1. CdZn3S4 (Pm): SCAN+rVV10 (remark: doubtful: it includes the strain energy of another functional's geometry) ΔH_mix relative to CdS (R3m) and ZnS (R3m) 19.48 meV/atom
2. Nb2VAlO8 (Cm): PBEsol highest spin magnetic moment among all atomic sites 1.658 μ_B, ΔH_mix relative to AlNbO4 (C2/m) and VNbO4 (C2/m) 9.824 meV/atom
3. Ta4Nb2Zr2SiGe3 (I4mm): GAM density of states within about 0.4 eV of the Fermi energy 0.479 states/eV per atom, ΔH_mix relative to ZrNbTa2Ge2 (P4mm) and ZrNbTa2Si2 (P4mm) 1.088 meV/atom
4. CuH3NCl (I213), neutral N_Cl defect, 48-atom supercell: DD-r2SCANH (remark: doubtful) calculated width of the largest electronic gap close to E_F 3.922 eV
5. HfFe2PbO6 (010) surface (Pmn21), slab thickness = 11.1 Å: r²SCAN (remark: not the ground state) calculated band gap 0.68 eV
6. AlIn3PSb3 (R3m), Bi_Sb defect (next to 1 Al and 3 In), 16.7% Bi-doped: r²SCAN a 4.467 Å, cell parameter along the c axis 43.96 Å, average bond length at the dopant site (4 nearest neighbors) 2.815 Å, per-atom volume change ΔV/V_0 1.119 %
7. SnCdK2S4 (I-42m): r2SCAN+D3(BJ) cell volume per atom 24.9 Å³ per atom
8. TaScCaBaO6 (F-43m): r²SCAN (remark: doubtful) orientationally averaged effective hole mass (harmonic average) 1.319 m_e